## tetragonal HfCdN<sub>2</sub> [I4<sub>1</sub>/amd, No. 141]
HSE results
mean electron mass: 0.24 electron masses

## tetragonal TaTl<sub>2</sub>CsSe<sub>4</sub> [I-42m, No. 121]
GAM results
mean electron mass: 2.25 electron masses

## monoclinic Zn<sub>8</sub>HgBeSe<sub>6</sub>Te<sub>4</sub> [C2, No. 5]
SOGGA results
mean electron mass: 0.09 electron masses

## triclinic C<sub>8</sub>H<sub>12</sub>P<sub>4</sub> [P-1, No. 2]
HSE06+D3 results
remark: doubtful
mean electron mass: 2.11 electron masses